Calculated properties

| Formula | System | Theory | Remark | IR intensity per cell from the dynamic dipole normal to the surface [km/mol] |
|---|---|---|---|---|
| low-cristobalite SiO₂(101) (single-silanol coverage: 4.9 nm⁻²) | band of the C-O stretch of CO bonded to Ru (the lower in wavenumber of 2 such; one mode per cell) at the reacting site after the step O-H* + RuCpEt(CO)2 → O-Ru(C5H5)(CO)2* + C2H6, 1.6 nm² supercell | DFT-PBEsol | not checked against measurements; the product may have lower forms | 40 |